Calculated properties

PBEsol gives Li2Ni3Ga [R-3m] (+1% biaxial strain in the (10-10) plane) a lattice constant c of 11.77 Å, a density of 5.613 g/cm³, a mean distance to the nearest neighbour of 2.497 Å, a shortest distance from Ga to its first shell of neighbours of 2.391 Å, a longest distance from Ga to its first shell of neighbours of 2.396 Å and a strain normal to the (10-10) plane of -0.698 %.
MACE-MPA-0 (machine-learned potential) gives half-Heusler TaFeSb [F-43m] a bulk modulus of 226 GPa.
r2SCAN predicts that β-Sn$_{3}$N$_{4}$ has a volume of 16.6 Å³ per atom.
PBEsol gives Ga1 O4 P1 [I$\bar{4}$] (+2.4% axial strain in the [110] direction) (remark: doubtful) a hole mass (harmonic mean over directions) of 4.756 m_e.
LDA gives C8 Rb1 [P6/mmm] (remark: doubtful) a lattice constant c of 5.509 Å.
LDA gives AlCu [P-6m2] (+2.4% biaxial strain in the (0001) plane, other dimensions held) a density of states within about 0.2 eV of the Fermi level of 0.261 states/eV per atom, an energy relative to the unstrained cell of 11.74 meV/atom and a mean in-plane stress, positive in tension of 5.732 GPa.
PBE gives LaBiAl2O6 [I-42m] a mean electron effective mass of 0.30 electron masses.
rigid-ion Morse (force field) predicts that Ge1 Mg2 O6 Ti1 [R3] (-1% axial strain in the [0001] direction) has a volume of 10.2 Å³ per atom.